Simulation summary

At the RPBE level, a lone Zr adatom on stepped Au(111) at the B step (triangular microfacet) (remark: the same calculation in r2SCAN+rVV10 missed its lab check on barriers) shows an energy barrier for adatom hops across the upper terrace of 0.087 eV. According to RPBE, one Mg adatom at the A step of Cu(111), the step with a square microfacet (remark: the same calculation in r2SCAN+rVV10 missed its lab check on barriers) has an energy barrier for adatom hops across the upper terrace of 0.022 eV, a hop barrier for an adatom attached at the step's foot, moving along the step of 0.150 eV, a step-descent barrier by hopping, from the upper step edge of 0.374 eV, a Schwoebel barrier for hopping over the step edge (descent saddle less terrace saddle) of 0.365 eV, an E_a for step descent by exchange (initial state at the upper step edge) of 0.423 eV and an additional step-edge barrier for exchange descent, taken as descent saddle energy minus terrace saddle energy of 0.413 eV.